Relaxed structures from a DFT study of As on Si's site at the Si core of the basal 90° Shockley partial in SiC (P63mc)

They can include metastable forms and reference structures, such as a clean host or a free molecule. Learned potentials proposed many of the starting structures, and made any amorphous part.

The defect in the dipole's cell (AsC448Si447, charge -1), relaxed in r2SCAN:
896
Lattice="19.5304 -20.1947 -1.4829 17.7455 20.1947 1.5496 0 0 12.3107" pbc="T T T"
C 7.013 -2.981 -0.083
Si 5.336 -2.255 -0.099
C 19.111 -17.969 -0.012
Si 20.905 -17.345 -0.02
C 20.988 -15.45 -0.001
C 15.693 -15.425 0.009
Si 17.464 -14.803 0.008
Si 22.779 -14.825 0.001
C 17.502 -12.908 0.022
C 22.817 -12.919 0.024
Si 15.737 -12.279 0.025
Si 21.043 -12.285 0.024
Si 26.39 -12.309 0.044
C 10.429 -10.421 0.029
C 15.736 -10.398 0.038
C 21.053 -10.39 0.038
C 26.4 -10.392 0.048
Si 13.962 -9.782 0.038
Si 19.272 -9.759 0.041
Si 24.62 -9.742 0.044
C 8.648 -7.956 0.006
Si 10.42 -7.361 0.038
C 31.815 -5.313 0.04
Si 6.936 -4.855 -0.031
Si 28.179 -4.559 0.044
C 33.741 -2.809 0.018
C 28.164 -2.583 0.03
Si 31.967 -2.144 0.018
C 13.94 -7.902 0.052
C 19.249 -7.863 0.055
C 24.616 -7.827 0.053
C 29.973 -7.819 0.053
Si 15.695 -7.26 0.058
Si 21.021 -7.229 0.056
Si 26.4 -7.169 0.055
C 10.411 -5.511 0.061
C 15.641 -5.376 0.078
C 20.964 -5.338 0.069
C 26.382 -5.25 0.06
Si 12.137 -4.821 0.081
Si 17.389 -4.727 0.077
Si 22.734 -4.689 0.068
C 12.082 -2.935 0.126
C 17.271 -2.835 0.094
C 22.609 -2.798 0.079
Si 15.477 -2.219 0.11
Si 20.783 -2.184 0.083
Si 26.197 -2.08 0.069
C 15.246 -0.334 0.136
C 20.547 -0.302 0.089
C 25.706 -0.243 0.096
Si 18.752 0.322 0.097
Si 23.969 0.368 0.096
Si 10.319 -2.409 0.153
Si 13.422 0.279 0.188
C 9.895 -0.575 0.45
C 8.31 -0.559 1.101
Si 7.891 -2.393 1.442
C 2.938 -0.318 1.426
Si 4.763 0.293 1.373
C 4.942 2.185 1.437
Si 6.78 2.77 1.441
Si 18.25 -17.333 1.53
C 23.661 -15.469 1.536
C 18.334 -15.44 1.543
Si 20.114 -14.811 1.542
Si 7.767 -7.355 1.538
C 7.78 -5.498 1.522
C 4.441 -2.877 1.453
Si 2.718 -2.214 1.46
C 34.892 -0.291 1.533
C 29.605 -0.17 1.508
Si 36.69 0.333 1.528
Si 31.397 0.384 1.532
C 31.589 2.275 1.548
Si 33.36 2.879 1.548
C 6.822 4.679 1.495
Si 10.43 10.446 1.543
C 15.802 12.31 1.535
C 21.101 12.281 1.536
Si 17.586 12.932 1.532
Si 22.872 12.884 1.536
Si 12.243 12.981 1.534
C 17.648 14.824 1.515
C 22.91 14.761 1.514
Si 14.101 15.489 1.517
Si 19.438 15.451 1.507
C 19.561 17.348 1.479
Si 17.816 17.996 1.487
Si 14.836 -14.779 1.551
C 14.859 -12.894 1.563
C 20.154 -12.912 1.56
C 25.49 -12.942 1.576
Si 13.092 -12.277 1.564
Si 18.385 -12.283 1.563
Si 23.714 -12.291 1.567
C 13.088 -10.408 1.574
C 18.389 -10.393 1.577
C 23.726 -10.386 1.58
Si 11.313 -9.812 1.57
Si 16.613 -9.766 1.579
Si 21.943 -9.752 1.58
Si 27.292 -9.74 1.59
C 11.301 -7.948 1.578
C 16.587 -7.876 1.594
C 21.927 -7.849 1.592
C 27.297 -7.813 1.592
Si 13.053 -7.301 1.592
Si 18.35 -7.242 1.596
Si 23.706 -7.205 1.594
Si 29.08 -7.159 1.59
C 13.017 -5.426 1.616
C 18.291 -5.355 1.612
C 23.662 -5.308 1.604
C 29.092 -5.226 1.584
Si 9.542 -4.92 1.601
Si 14.75 -4.753 1.621
Si 20.051 -4.712 1.611
Si 25.443 -4.64 1.604
Si 30.925 -4.649 1.578
C 14.648 -2.86 1.649
C 19.926 -2.82 1.623
C 31 -2.753 1.563
C 25.338 -2.745 1.616
Si 18.119 -2.2 1.632
Si 34.675 -2.183 1.552
Si 23.471 -2.15 1.62
Si 29.203 -2.024 1.561
C 17.904 -0.316 1.642
C 23.163 -0.278 1.637
Si 21.385 0.337 1.631
C 10.508 2.086 1.645
C 15.93 2.203 1.635
C 21.235 2.231 1.614
C 26.421 2.405 1.602
Si 12.301 2.771 1.64
Si 17.694 2.837 1.62
Si 22.977 2.876 1.609
Si 28.179 3.008 1.563
C 12.235 4.674 1.598
C 17.61 4.727 1.597
C 22.916 4.76 1.591
C 28.179 4.86 1.567
Si 8.628 5.291 1.559
Si 14.019 5.334 1.595
Si 19.377 5.364 1.591
Si 24.663 5.422 1.586
Si 29.95 5.442 1.565
C 8.637 7.223 1.553
C 13.991 7.241 1.573
C 19.337 7.258 1.574
C 24.642 7.295 1.575
C 29.955 7.315 1.573
Si 12.204 7.869 1.567
Si 17.558 7.88 1.571
Si 22.869 7.889 1.572
Si 28.179 7.913 1.573
C 12.206 9.781 1.55
C 17.55 9.771 1.555
C 22.856 9.763 1.56
Si 15.777 10.409 1.551
Si 21.089 10.394 1.554
Si 26.397 10.374 1.566
C 9.557 -3.089 1.664
Si 12.865 -2.261 1.674
Si 16.097 0.309 1.664
As 26.666 0.469 1.659
C 12.572 -0.378 1.755
Si 10.703 0.185 1.888
Si 7.493 0.207 2.75
C 5.623 -0.36 2.882
Si 6.936 -4.855 3.046
C 7.013 -2.981 2.994
Si 5.336 -2.255 2.979
Si 2.079 0.321 2.974
C 7.686 2.106 2.97
C 2.247 2.214 2.995
Si 4.059 2.828 2.984
Si 5.932 5.336 3.035
Si 22.072 15.42 3.045
C 16.903 17.363 3.031
C 19.113 -17.969 3.065
Si 20.907 -17.344 3.057
C 15.698 -15.422 3.087
C 20.989 -15.45 3.077
Si 17.467 -14.801 3.086
Si 22.779 -14.825 3.079
C 17.503 -12.907 3.1
C 22.818 -12.919 3.101
Si 15.738 -12.277 3.103
Si 21.044 -12.284 3.102
Si 26.39 -12.309 3.122
C 10.429 -10.42 3.106
C 15.737 -10.397 3.115
C 21.053 -10.389 3.116
C 26.4 -10.392 3.126
Si 13.963 -9.782 3.116
Si 19.272 -9.759 3.118
Si 24.62 -9.742 3.122
C 8.648 -7.955 3.083
C 13.94 -7.902 3.129
C 19.249 -7.863 3.133
C 24.616 -7.826 3.131
C 29.974 -7.819 3.13
Si 10.42 -7.361 3.116
Si 15.695 -7.26 3.136
Si 21.021 -7.228 3.134
Si 26.401 -7.168 3.133
C 10.411 -5.511 3.138
C 20.964 -5.338 3.147
C 31.817 -5.315 3.116
C 26.384 -5.249 3.139
Si 22.735 -4.689 3.147
Si 28.182 -4.558 3.124
C 33.746 -2.811 3.095
C 28.171 -2.584 3.116
Si 31.975 -2.143 3.095
C 32.262 -0.261 3.063
Si 34.048 0.348 3.071
Si 28.839 0.533 3.118
C 34.215 2.24 3.083
C 23.854 2.258 3.147
C 29.013 2.398 3.098
Si 9.544 2.694 3.137
Si 30.771 2.937 3.092
C 9.528 4.629 3.116
C 14.932 4.711 3.139
C 20.271 4.738 3.133
C 25.545 4.823 3.124
C 30.817 4.816 3.102
Si 11.32 5.3 3.128
Si 16.707 5.354 3.132
Si 22.029 5.378 3.128
Si 27.302 5.457 3.11
C 11.31 7.223 3.107
C 16.67 7.253 3.113
C 21.994 7.266 3.113
C 27.294 7.321 3.111
Si 9.531 7.871 3.093
Si 14.884 7.875 3.11
Si 20.219 7.881 3.11
Si 25.52 7.905 3.112
C 9.537 9.793 3.082
C 14.882 9.774 3.092
C 20.207 9.766 3.095
C 25.511 9.768 3.105
Si 13.105 10.421 3.087
Si 18.439 10.403 3.091
Si 23.738 10.381 3.097
C 13.128 12.331 3.074
C 18.459 12.299 3.073
C 23.74 12.256 3.08
Si 14.921 12.947 3.071
Si 20.235 12.917 3.071
C 14.98 14.842 3.057
C 20.292 14.806 3.05
Si 16.781 15.466 3.051
C 15.641 -5.376 3.155
Si 12.137 -4.821 3.159
Si 17.389 -4.727 3.155
C 12.082 -2.935 3.203
C 17.271 -2.835 3.172
C 22.61 -2.798 3.16
Si 10.319 -2.409 3.231
Si 15.477 -2.219 3.188
Si 20.784 -2.185 3.163
Si 26.207 -2.077 3.161
C 15.246 -0.334 3.214
C 20.55 -0.303 3.173
C 25.751 -0.238 3.231
Si 18.754 0.322 3.178
Si 23.998 0.365 3.177
C 13.24 2.171 3.191
C 18.595 2.216 3.161
Si 15.014 2.819 3.171
Si 20.349 2.85 3.152
Si 25.564 2.956 3.155
Si 13.422 0.279 3.266
C 9.895 -0.575 3.527
C 8.309 -0.559 4.179
C 4.441 -2.877 4.53
Si 7.891 -2.393 4.52
Si 2.718 -2.214 4.538
C 2.938 -0.318 4.503
Si 4.762 0.293 4.451
C 4.942 2.185 4.514
Si 6.779 2.77 4.518
C 18.017 19.892 4.546
Si 18.254 -17.332 4.609
C 23.661 -15.469 4.614
C 18.336 -15.439 4.622
Si 14.838 -14.777 4.628
Si 20.115 -14.811 4.62
C 14.861 -12.892 4.64
C 20.155 -12.911 4.638
Si 13.093 -12.275 4.642
Si 18.385 -12.282 4.641
Si 23.714 -12.291 4.645
Si 11.313 -9.811 4.648
Si 7.767 -7.354 4.616
C 7.78 -5.498 4.599
C 31.015 -2.761 4.641
Si 34.679 -2.184 4.629
Si 29.227 -2.029 4.641
C 34.9 -0.291 4.611
C 29.717 -0.194 4.6
Si 36.695 0.333 4.605
Si 31.459 0.383 4.614
C 31.604 2.278 4.626
Si 33.37 2.882 4.626
Si 28.171 3.017 4.643
C 6.822 4.679 4.573
C 28.182 4.871 4.645
Si 8.627 5.291 4.637
Si 29.951 5.447 4.643
C 8.637 7.223 4.631
Si 12.204 7.869 4.644
Si 17.558 7.88 4.649
C 12.206 9.781 4.628
C 17.55 9.771 4.633
C 22.856 9.763 4.637
Si 10.43 10.446 4.62
Si 15.777 10.409 4.628
Si 21.09 10.394 4.631
Si 26.397 10.375 4.644
C 15.802 12.31 4.612
C 21.101 12.281 4.613
Si 17.586 12.932 4.609
Si 22.872 12.884 4.614
Si 12.243 12.98 4.611
C 17.648 14.824 4.592
C 22.91 14.761 4.592
Si 14.103 15.488 4.594
Si 19.438 15.451 4.585
C 19.561 17.348 4.557
Si 17.817 17.996 4.564
C 25.49 -12.942 4.654
C 13.088 -10.407 4.652
C 18.389 -10.393 4.655
C 23.726 -10.386 4.657
Si 16.613 -9.766 4.657
Si 21.943 -9.752 4.658
Si 27.292 -9.74 4.667
C 11.301 -7.948 4.656
C 16.587 -7.876 4.672
C 21.927 -7.849 4.67
C 27.297 -7.813 4.67
Si 13.053 -7.301 4.67
Si 18.35 -7.242 4.674
Si 23.707 -7.205 4.672
Si 29.081 -7.16 4.668
C 13.017 -5.426 4.693
C 18.291 -5.355 4.69
C 23.663 -5.309 4.682
C 29.096 -5.228 4.662
Si 9.542 -4.92 4.679
Si 14.75 -4.753 4.699
Si 20.051 -4.712 4.689
Si 30.931 -4.653 4.655
Si 25.444 -4.639 4.683
C 9.557 -3.089 4.742
C 14.647 -2.86 4.726
C 19.926 -2.821 4.702
C 25.342 -2.746 4.698
Si 18.119 -2.201 4.71
Si 23.479 -2.151 4.699
C 17.905 -0.316 4.721
C 23.187 -0.279 4.717
Si 16.097 0.309 4.743
Si 21.401 0.336 4.71
Si 26.696 0.516 4.744
C 10.507 2.086 4.723
C 15.931 2.203 4.713
C 21.239 2.229 4.692
C 26.438 2.38 4.678
Si 12.301 2.771 4.718
Si 17.695 2.837 4.698
Si 22.983 2.871 4.688
C 12.235 4.674 4.676
C 17.61 4.727 4.674
C 22.918 4.758 4.668
Si 14.019 5.334 4.672
Si 19.377 5.364 4.669
Si 24.665 5.421 4.665
C 13.991 7.241 4.651
C 19.337 7.258 4.652
C 24.642 7.295 4.653
C 29.956 7.319 4.651
Si 22.87 7.889 4.65
Si 28.18 7.915 4.651
Si 12.865 -2.261 4.751
C 12.572 -0.378 4.832
Si 10.702 0.185 4.965
Si 7.493 0.207 5.828
C 5.623 -0.36 5.96
C 7.686 2.106 6.047
C 19.114 -17.969 6.145
Si 20.907 -17.344 6.136
Si 6.936 -4.855 6.124
C 7.013 -2.981 6.072
Si 5.336 -2.255 6.057
C 32.291 -0.263 6.149
Si 2.08 0.321 6.053
Si 28.845 0.539 6.09
C 2.248 2.214 6.074
Si 4.059 2.828 6.062
Si 5.932 5.336 6.113
Si 14.921 12.946 6.149
Si 20.235 12.917 6.148
C 14.981 14.84 6.134
C 20.292 14.806 6.128
Si 22.072 15.42 6.122
Si 16.782 15.466 6.128
C 16.905 17.362 6.109
C 15.697 -15.423 6.164
C 20.989 -15.449 6.155
Si 17.467 -14.801 6.164
Si 22.78 -14.824 6.157
C 17.503 -12.907 6.177
C 22.818 -12.919 6.179
Si 15.738 -12.277 6.181
Si 21.044 -12.284 6.18
Si 26.39 -12.309 6.199
C 10.429 -10.419 6.184
C 15.737 -10.397 6.193
C 21.053 -10.389 6.194
C 26.4 -10.392 6.203
Si 13.963 -9.782 6.194
Si 19.272 -9.759 6.196
Si 24.62 -9.742 6.2
C 8.648 -7.955 6.161
C 13.94 -7.902 6.207
C 19.249 -7.863 6.21
C 24.617 -7.826 6.209
C 29.974 -7.82 6.208
Si 10.42 -7.361 6.194
Si 15.695 -7.26 6.214
Si 21.021 -7.229 6.211
Si 26.401 -7.168 6.21
C 10.411 -5.511 6.216
C 15.641 -5.376 6.233
C 20.965 -5.338 6.224
C 31.819 -5.316 6.196
C 26.386 -5.25 6.216
Si 12.137 -4.821 6.236
Si 17.389 -4.728 6.232
Si 22.735 -4.689 6.224
Si 28.184 -4.559 6.2
C 17.27 -2.836 6.249
C 22.613 -2.798 6.237
C 33.752 -2.814 6.174
C 28.179 -2.588 6.187
Si 20.787 -2.186 6.24
Si 26.218 -2.058 6.234
Si 31.984 -2.144 6.173
C 20.558 -0.304 6.249
Si 34.064 0.348 6.155
C 18.597 2.215 6.238
C 34.221 2.241 6.162
C 23.863 2.255 6.225
C 29.025 2.407 6.168
Si 9.544 2.694 6.215
Si 15.014 2.819 6.248
Si 20.351 2.85 6.229
Si 25.577 2.947 6.216
Si 30.776 2.942 6.167
C 9.528 4.629 6.194
C 14.932 4.711 6.216
C 20.271 4.737 6.21
C 25.547 4.82 6.202
C 30.821 4.82 6.178
Si 11.319 5.3 6.206
Si 16.707 5.354 6.21
Si 22.03 5.377 6.205
Si 27.302 5.46 6.186
C 11.31 7.223 6.185
C 16.669 7.253 6.191
C 21.994 7.265 6.191
C 27.294 7.324 6.189
Si 9.531 7.871 6.17
Si 14.884 7.875 6.187
Si 20.22 7.881 6.188
Si 25.52 7.906 6.19
C 9.537 9.793 6.159
C 14.882 9.774 6.17
C 20.207 9.766 6.173
C 25.51 9.769 6.183
Si 13.105 10.421 6.165
Si 18.439 10.403 6.168
Si 23.738 10.382 6.174
C 13.128 12.331 6.152
C 18.459 12.299 6.151
C 23.739 12.256 6.157
C 12.082 -2.935 6.281
Si 10.319 -2.409 6.309
Si 15.476 -2.219 6.266
C 15.245 -0.334 6.291
C 25.825 -0.223 6.28
Si 13.421 0.279 6.343
Si 18.758 0.322 6.255
Si 24.044 0.358 6.252
C 13.24 2.171 6.268
C 9.895 -0.575 6.605
C 8.309 -0.559 7.257
Si 4.762 0.293 7.529
C 4.441 -2.877 7.608
Si 7.891 -2.393 7.598
Si 2.718 -2.214 7.616
C 2.937 -0.318 7.582
C 29.692 -0.19 7.626
C 4.942 2.185 7.592
Si 6.779 2.77 7.596
C 19.561 17.348 7.635
Si 17.818 17.996 7.642
C 18.018 19.892 7.625
Si 18.251 -17.333 7.687
C 23.661 -15.469 7.692
C 18.334 -15.44 7.7
Si 14.835 -14.78 7.705
Si 20.114 -14.811 7.698
C 14.859 -12.895 7.717
C 20.154 -12.912 7.715
C 25.49 -12.942 7.731
Si 13.092 -12.277 7.719
Si 18.385 -12.283 7.719
Si 23.714 -12.291 7.723
C 13.088 -10.408 7.73
C 18.389 -10.394 7.733
C 23.726 -10.386 7.735
Si 11.313 -9.812 7.726
Si 16.613 -9.766 7.735
Si 21.943 -9.752 7.736
Si 27.292 -9.74 7.745
C 11.301 -7.948 7.733
C 16.587 -7.876 7.75
C 21.927 -7.849 7.748
C 27.297 -7.813 7.748
Si 7.767 -7.355 7.694
Si 13.052 -7.301 7.748
Si 23.707 -7.204 7.749
Si 29.081 -7.16 7.746
C 7.78 -5.498 7.677
C 29.096 -5.229 7.739
Si 30.93 -4.653 7.732
C 31.014 -2.758 7.717
Si 34.68 -2.184 7.708
Si 29.223 -2.031 7.705
C 34.905 -0.291 7.696
Si 36.697 0.333 7.687
Si 31.448 0.383 7.673
C 31.602 2.277 7.702
Si 33.369 2.882 7.703
Si 28.172 3.015 7.709
C 6.822 4.679 7.65
C 22.919 4.757 7.745
C 28.181 4.869 7.719
Si 8.627 5.291 7.715
Si 19.377 5.364 7.745
Si 24.666 5.42 7.738
Si 29.951 5.446 7.718
C 8.637 7.223 7.708
C 13.991 7.241 7.729
C 19.337 7.258 7.729
C 24.642 7.295 7.73
C 29.956 7.319 7.728
Si 12.204 7.868 7.722
Si 17.558 7.88 7.727
Si 22.87 7.889 7.727
Si 28.18 7.915 7.729
C 12.207 9.781 7.706
C 17.55 9.771 7.71
C 22.856 9.763 7.715
Si 10.43 10.445 7.698
Si 15.777 10.409 7.706
Si 21.09 10.394 7.709
Si 26.397 10.375 7.721
C 15.802 12.31 7.69
C 21.101 12.281 7.691
Si 17.586 12.932 7.687
Si 22.872 12.884 7.691
Si 12.244 12.979 7.689
C 17.648 14.824 7.67
C 22.91 14.761 7.669
Si 14.105 15.487 7.672
Si 19.438 15.451 7.663
Si 18.35 -7.243 7.752
C 13.017 -5.426 7.771
C 18.291 -5.356 7.767
C 23.664 -5.308 7.759
Si 9.542 -4.92 7.756
Si 14.75 -4.754 7.776
Si 20.05 -4.713 7.766
Si 25.446 -4.636 7.759
C 9.557 -3.089 7.819
C 14.647 -2.86 7.804
C 19.925 -2.822 7.777
C 25.347 -2.743 7.772
Si 12.864 -2.261 7.829
Si 18.119 -2.201 7.787
Si 23.485 -2.151 7.774
C 17.904 -0.317 7.796
C 23.203 -0.277 7.791
Si 16.097 0.309 7.819
Si 21.409 0.337 7.784
C 10.507 2.086 7.8
C 15.931 2.203 7.79
C 21.242 2.229 7.768
C 26.436 2.38 7.757
Si 12.301 2.771 7.795
Si 17.695 2.837 7.775
Si 22.986 2.869 7.761
C 12.235 4.674 7.753
C 17.61 4.727 7.752
Si 14.019 5.334 7.75
C 12.572 -0.378 7.91
Si 26.663 0.52 7.863
Si 10.702 0.185 8.043
Si 7.493 0.207 8.905
C 5.623 -0.36 9.038
C 7.013 -2.981 9.15
Si 5.336 -2.255 9.134
Si 2.08 0.321 9.132
Si 28.833 0.539 9.103
C 7.686 2.106 9.125
Si 4.059 2.828 9.14
C 19.11 -17.969 9.223
Si 20.905 -17.345 9.213
C 15.693 -15.425 9.242
C 20.988 -15.45 9.233
Si 17.465 -14.803 9.241
Si 22.779 -14.825 9.235
C 8.648 -7.956 9.239
Si 6.936 -4.855 9.202
Si 31.977 -2.144 9.25
C 32.266 -0.262 9.223
Si 34.051 0.348 9.232
C 2.247 2.214 9.152
C 34.216 2.24 9.24
C 29.012 2.398 9.24
Si 30.77 2.937 9.242
Si 5.932 5.336 9.191
Si 9.531 7.871 9.248
C 9.538 9.793 9.237
C 14.882 9.774 9.248
Si 13.105 10.42 9.243
Si 18.439 10.403 9.246
C 13.128 12.33 9.23
C 18.459 12.299 9.229
C 23.74 12.256 9.235
Si 14.922 12.946 9.227
Si 20.235 12.917 9.226
C 14.981 14.84 9.213
C 20.292 14.806 9.206
Si 22.072 15.42 9.2
Si 16.783 15.466 9.207
C 16.906 17.362 9.188
C 17.502 -12.908 9.255
C 22.817 -12.919 9.257
Si 15.737 -12.279 9.258
Si 21.043 -12.285 9.257
Si 26.39 -12.309 9.277
C 10.428 -10.421 9.262
C 15.736 -10.398 9.271
C 21.053 -10.39 9.271
C 26.4 -10.392 9.281
Si 13.962 -9.782 9.272
Si 19.272 -9.759 9.274
Si 24.62 -9.742 9.277
C 13.94 -7.903 9.285
C 19.249 -7.863 9.288
C 24.616 -7.827 9.286
C 29.974 -7.819 9.286
Si 10.42 -7.361 9.271
Si 15.695 -7.26 9.291
Si 21.021 -7.229 9.289
Si 26.401 -7.169 9.287
C 10.411 -5.511 9.294
C 15.641 -5.376 9.311
C 20.964 -5.339 9.301
C 26.384 -5.252 9.293
C 31.817 -5.315 9.274
Si 12.137 -4.821 9.314
Si 17.389 -4.728 9.31
Si 22.734 -4.689 9.3
Si 28.182 -4.56 9.276
C 17.27 -2.836 9.326
C 22.61 -2.799 9.31
C 33.747 -2.812 9.251
C 28.173 -2.59 9.26
Si 15.477 -2.219 9.343
Si 20.785 -2.186 9.315
Si 26.215 -2.064 9.312
C 20.551 -0.304 9.318
Si 18.755 0.322 9.328
Si 24.028 0.362 9.339
C 13.24 2.171 9.346
C 18.596 2.216 9.314
C 23.859 2.257 9.304
Si 9.544 2.694 9.292
Si 15.014 2.819 9.326
Si 20.35 2.85 9.304
Si 25.571 2.953 9.291
C 9.528 4.629 9.271
C 14.932 4.711 9.294
C 20.271 4.738 9.286
C 25.545 4.823 9.278
C 30.817 4.815 9.254
Si 11.32 5.3 9.284
Si 16.707 5.354 9.287
Si 22.029 5.378 9.281
Si 27.302 5.457 9.261
C 11.31 7.223 9.263
C 16.67 7.253 9.268
C 21.994 7.265 9.268
C 27.294 7.322 9.266
Si 14.884 7.875 9.265
Si 20.219 7.881 9.265
Si 25.52 7.905 9.267
C 20.207 9.766 9.25
C 25.511 9.768 9.261
Si 23.738 10.381 9.252
C 12.082 -2.935 9.359
Si 10.319 -2.409 9.386
C 15.245 -0.334 9.368
C 25.81 -0.223 9.383
Si 13.422 0.279 9.421
C 9.895 -0.575 9.683
C 8.31 -0.559 10.334
Si 4.763 0.293 10.607
C 4.441 -2.877 10.686
Si 7.891 -2.393 10.675
Si 2.718 -2.214 10.694
C 2.938 -0.318 10.66
C 29.638 -0.185 10.692
Si 31.417 0.382 10.747
C 4.942 2.185 10.67
Si 6.78 2.77 10.674
C 6.822 4.679 10.728
C 17.648 14.824 10.748
C 22.91 14.761 10.747
Si 19.438 15.451 10.741
C 19.561 17.348 10.713
Si 17.817 17.996 10.721
C 18.018 19.892 10.706
Si 18.247 -17.334 10.764
C 23.661 -15.469 10.769
C 18.332 -15.441 10.777
Si 14.832 -14.782 10.783
Si 20.113 -14.812 10.775
C 14.858 -12.897 10.795
C 20.154 -12.912 10.793
C 25.49 -12.942 10.809
Si 13.091 -12.278 10.797
Si 18.384 -12.283 10.796
Si 23.714 -12.291 10.8
C 13.088 -10.409 10.807
C 18.389 -10.394 10.81
C 23.726 -10.386 10.813
Si 11.313 -9.812 10.803
Si 16.613 -9.766 10.812
Si 21.943 -9.752 10.813
Si 27.292 -9.74 10.823
C 11.301 -7.949 10.811
C 16.587 -7.876 10.827
C 21.927 -7.85 10.825
C 27.297 -7.813 10.825
Si 7.767 -7.355 10.771
Si 13.053 -7.301 10.825
Si 18.35 -7.243 10.829
Si 23.706 -7.206 10.827
Si 29.08 -7.16 10.824
C 7.78 -5.498 10.755
C 13.017 -5.426 10.849
C 18.291 -5.355 10.845
C 23.661 -5.31 10.836
C 29.093 -5.227 10.817
Si 9.542 -4.92 10.834
Si 20.05 -4.712 10.843
Si 30.927 -4.652 10.81
Si 25.442 -4.643 10.834
C 25.336 -2.75 10.843
C 31.004 -2.756 10.794
Si 23.471 -2.152 10.849
Si 34.675 -2.183 10.786
Si 29.209 -2.033 10.78
C 34.891 -0.29 10.774
Si 36.69 0.333 10.765
C 21.235 2.23 10.845
C 31.592 2.274 10.779
C 26.424 2.382 10.836
Si 22.978 2.874 10.836
Si 33.362 2.879 10.78
Si 28.165 3.007 10.788
C 12.235 4.674 10.831
C 17.61 4.727 10.829
C 22.916 4.759 10.822
C 28.179 4.862 10.796
Si 8.628 5.291 10.792
Si 14.019 5.334 10.828
Si 19.377 5.364 10.823
Si 24.664 5.422 10.815
Si 29.948 5.442 10.796
C 8.637 7.223 10.786
C 13.991 7.241 10.806
C 19.337 7.258 10.807
C 24.642 7.295 10.807
C 29.955 7.315 10.806
Si 12.204 7.868 10.8
Si 17.558 7.88 10.804
Si 22.869 7.889 10.805
Si 28.179 7.913 10.806
C 12.206 9.781 10.784
C 17.55 9.771 10.788
C 22.856 9.763 10.792
Si 10.43 10.445 10.776
Si 15.777 10.409 10.784
Si 21.089 10.394 10.787
Si 26.397 10.374 10.799
C 15.802 12.31 10.769
C 21.101 12.281 10.769
Si 17.586 12.932 10.765
Si 22.872 12.884 10.769
Si 12.243 12.98 10.767
Si 14.103 15.488 10.75
Si 14.75 -4.753 10.854
C 9.557 -3.089 10.897
C 14.647 -2.86 10.881
C 19.925 -2.82 10.854
Si 12.865 -2.261 10.906
Si 18.119 -2.201 10.864
C 17.904 -0.316 10.872
C 23.166 -0.28 10.861
Si 16.097 0.309 10.896
Si 21.387 0.336 10.856
C 10.508 2.086 10.878
C 15.93 2.203 10.868
Si 12.301 2.771 10.873
Si 17.694 2.837 10.852
C 12.572 -0.378 10.988
Si 26.61 0.521 10.958
Si 10.703 0.185 11.121
Si 7.493 0.207 11.983
C 5.623 -0.36 12.116
Si 2.079 0.321 12.208
Si 28.794 0.529 12.212
C 7.686 2.106 12.203
C 2.247 2.214 12.229
Si 4.059 2.828 12.218
C 32.236 -0.26 12.302
Si 34.035 0.348 12.31
C 34.21 2.24 12.317
C 29.001 2.388 12.32
Si 30.763 2.931 12.321
C 9.528 4.629 12.349
C 30.812 4.81 12.333
Si 5.932 5.336 12.269
Si 27.302 5.454 12.34
C 11.31 7.223 12.34
C 16.67 7.253 12.346
C 21.994 7.266 12.346
C 27.295 7.319 12.344
Si 9.531 7.871 12.326
Si 14.884 7.875 12.343
Si 20.219 7.881 12.343
Si 25.52 7.904 12.345
C 9.537 9.793 12.315
C 14.882 9.774 12.326
C 20.207 9.766 12.328
C 25.511 9.768 12.338
Si 13.105 10.421 12.321
Si 18.439 10.403 12.324
Si 23.738 10.381 12.33
C 13.128 12.331 12.308
C 18.459 12.299 12.307
C 23.74 12.256 12.313
Si 14.921 12.947 12.305
Si 20.235 12.917 12.304
C 14.98 14.842 12.291
C 20.292 14.806 12.283
Si 22.072 15.42 12.278
Si 16.781 15.466 12.284
C 16.903 17.363 12.265
C 13.24 2.171 12.424
C 18.594 2.216 12.393
C 23.847 2.26 12.381
Si 9.544 2.694 12.37
Si 15.014 2.819 12.404
Si 20.348 2.851 12.383
Si 25.557 2.961 12.362
C 14.932 4.711 12.372
C 20.27 4.738 12.365
C 25.543 4.825 12.358
Si 11.32 5.3 12.361
Si 16.707 5.354 12.365
Si 22.028 5.379 12.359
C 18.017 19.892 13.781
